Simulation summary

| Compound | Symmetry | Case | Method | Remark | Substitutional energy [eV] |
|---|---|---|---|---|---|
| TaNb2Mo3 | Cmm2 | V substituting for Ta, 1 in 4 | r²SCAN | - | 0.10 |
| orthorhombic Sn2SiGe3 | Pmm2 | P(Ge) defect (next to 2 Ge and 2 Si), 1/12 substitution | MACE-MPA-0 (machine-learned potential) | - | 0.14 |
| monoclinic Pd3Pt4TiSi8 | Pm | Ga(Pt) defect (site 3 of 4), 1/8 substitution | GGA-PBEsol | - | 2.12 |
| trigonal ordered TiPtS0.5Se3.5 | P3m1 | Cl(Se) defect (site 6 of 7), 1/21 substitution | HSE06+D3(BJ) | doubtful: a missing or small moment may come from starting with too little spin, or none | -0.51 |